Computed values

Task: estimate the r2SCAN+SOC result for Y₂ScZn (110) [P4mm, #99] (9.7 Å thick).
Answer: electron work function 3.1 eV

Q: What does r²SCAN give for AuAg₃ (001) [Cmcm, #63] (7.1 Å thick) (remark: doubtful: the k-mesh, or the interpolation on it, may be too coarse)?
A: The electron work function is 4.8 eV.

Q: What does HSE06 give for Ti₄Ta₄W₃ (110) [C2/m, #12] (8.9 Å thick)?
A: The electron work function is 4.4 eV.

Task: estimate the rev-vdW-DF2 result for the (110) surface of Mg4ZnSn3 [P4/mmm] (11.3 Å film).
Answer: electron work function 4.1 eV